First-principles data

compound; symmetry; case; method; remark; result
antipolar orthorhombic (Pbca) HfO2; -; clamped to the polar phase's (101) plane at +1% biaxial strain, in its own lowest orientation; r2SCAN+rVV10; not checked against measurements; "shortest edge of the pseudocubic cell 5.015 Å; middle edge of the pseudocubic cell 5.069 Å; longest edge of the pseudocubic cell 5.243 Å"
SiOCH model surface of methylated a-SiO₂ (2.8 Si-CH₃/nm², 1.4 OH/nm²); -; "bis(cyclopentadienyl)cobalt adsorbed on a full inhibitor layer of bis(dimethylamino)dimethylsilane (bound by SiMe2(NMe2)2 + H* → SiC4H12N* + C2H7N; 0.7 per nm²), cell footprint 1.45 nm², gas pressure set to 10 Pa"; transition-state theory on r2SCAN+rVV10; "not checked against measurements; one patch of a glass that a learned potential made; the slab may have a lower form; with estimated vibrations"; log10 of the equilibrium fractional coverage by the intact molecule, ignoring reactions (250 °C) -7.2
the gas-phase reaction CrO2Cl2 + NH3 → CrO2Cl(NH2) + HCl; -; -; ωB97M(2)//PBE0-D3(BJ); not checked against measurements; reaction enthalpy at 298 K 33.8 kJ/mol
ordered Hf₀.₅Zr₀.₅O₂; Pc; Hf vacancy defect complexed with an O vacancy defect, polar orthorhombic phase, Hf and Zr in alternate (001) planes, charge -1, spin 1/2, on the O site with 2 Hf and 1 Zr at a mean 2.11 Å, about C1 symmetry, nucleus: Hf with 8 O at 2.05 to 2.70 Å, 2.7 Å from the atom with the most spin; HSE06; "this charge is never the stable one; the isotropic part lacks core polarization"; "principal ¹⁷⁷Hf hyperfine value (smallest in size) -7.76 MHz; principal ¹⁷⁷Hf hyperfine value (middle in size) -8.42 MHz; principal ¹⁷⁷Hf hyperfine value (largest in size) -9.35 MHz"
In-Ga-O in the amorphous phase (In:Ga at. ratio 3:1); -; "O atom (neighbours In at 2.10 Å (which has 6 O), In at 2.13 Å (5 O), In at 2.20 Å (6 O), In at 2.48 Å (6 O); 2.49 Å from the defect) at interstitial H (charge -1; as H on metal; nearest metals In at 1.8 Å, In at 2.0 Å, Ga at 2.8 Å, In at 3.0 Å and Ga at 3.7 Å)"; r2SCAN; "not checked against measurements; a learned potential made the glass; usually not the lowest form at this charge; without the cell's charged background, about 0.2 eV higher per unit of positive charge; with the core hole its sign may differ"; "initial-state O 1s binding-energy shift (relative to its element's mean in the defect-free film) -0.56 eV; initial-state O 1s binding-energy shift (relative to the same atom without the defect) -0.75 eV"
gaseous NMe2Pr; -; name: N,N-dimethylpropylamine; ωB97M-V//ωB97X-D3(BJ); -; change in the cation's energy on relaxing from the neutral's geometry -0.71 eV
non-crystalline In–Ga–Zn oxide with [In]:[Ga]:[Zn] = 4:2:3; -; "O atom (bonded to 1 In, 1 Ga and 1 Zn; 3.68 Å from the defect) at an O vacancy holding two H (charge 0; as two H on metals; the missing O was bonded to 2 In and 2 Ga; nearest metals Ga at 1.7 Å, Ga at 2.2 Å, In at 2.4 Å, In at 2.4 Å and Zn at 3.6 Å)"; r2SCAN; "such values missed their lab check; a learned potential made the glass"; "quadrupole coupling C_Q of ¹⁷O 5.56 MHz; field-gradient asymmetry η 0.42"
non-crystalline In–Ga–Zn oxide with [In]:[Ga]:[Zn] = 5:1:3; -; "12 O atoms (those within 4 Å of the defect) at an O vacancy holding one H (charge -1; as H on metal; the missing O was bonded to 3 In and 1 Zn; nearest metals In at 1.9 Å, Zn at 2.3 Å, In at 2.3 Å, In at 2.5 Å and In at 3.7 Å)"; r2SCAN; "not checked against measurements; a learned potential made the glass; it may ionize in a larger cell; metals trap two of the electrons, and in HSE06 such forms are almost never as stable as charge +1; without the cell's charged background, about 0.2 eV higher per unit of positive charge"; mean initial-state O 1s binding-energy shift (relative to the same atoms without the defect) -0.08 eV
H₂O on the bare p(2×2)-reconstructed Si(100) surface with buckled dimers; -; 0.85 intact molecules per nm²; r2SCAN+rVV10; this method missed its lab check; adsorption energy (negative if bound) -0.94 eV
hydroxylated monoclinic ZrO2(-111), with 4.5 bridging OH per nm²; -; MoOCl4 adsorbed, 1.33 nm² cell; optB88-vdW//r2SCAN+rVV10; "not checked against measurements; includes a rearrangement of the surface"; molecular adsorption energy (negative if bound) -2.21 eV
gaseous AlH(iPr); -; name: hydrido(isopropyl)aluminium; B2GP-PLYP-D3(BJ)//ωB97X-D3(BJ); -; adiabatic ionization energy 6.39 eV
4H-SiC (P63mc) with In on 2.08% of the C sites (1.0×10²¹ cm⁻³); -; periodic array of neutral dopants, site beside 4 Si (hexagonal), at the undoped r2SCAN lattice, site symmetry 3m, no spin-orbit coupling; HSE06 on r2SCAN geometries; "not checked against measurements; another form is close in energy, and other methods may prefer it"; calculated change in the band gap on doping (between the host-like band edges) 0.192 eV